Calculated properties

Crystal, Space group, Functional, Calculated energy gap [eV], observed
In2P2Se3S5, P2, HSE06+D3, 2.75, -
ferrous niobate, "P4₂/mnm, tetragonal", r2SCAN+U, 1.38, "FeNb2O6 (columbite, Pbcn): optical gap 2.08 eV (Fe2+ to Nb5+ charge-transfer transition)"
HfI2Cl2, P2/c, r2SCAN+rVV10, 2.72, -
Pd₃₇Se₆, "Amm2, orthorhombic", r2SCAN+rVV10, 0.00, -
Nb₆AsSeS₆, "P6̄, hexagonal", DFT-r2SCAN, 0.00, -
PbMn₂O₆, "P3̄1m, trigonal", DFT-HSE06, 2.18, -
ZnAl₂TiN₄, "Pc, monoclinic", DFT-HSE06, 4.31, -
Ti₂TaP₆SeO₂₄, "R3, rhombohedral", r2SCANh, 1.84, -
GdCu₈Cd₃GaGe₃Te₄Se₁₂, "Cm, monoclinic", DFT-HSE06, 0.87, -
Ga₂AlRhO₆, "P2₁/m, monoclinic", DFT-HSE06, 3.50, -
Zn₃BeO₄, "I4̄2m, tetragonal", DD-RSH-CAM with spin-orbit coupling, 4.90, -
Pb₄Mg₂Nb₃SbO₂₀, "Cm, monoclinic", DFT-HSE06, 1.36, -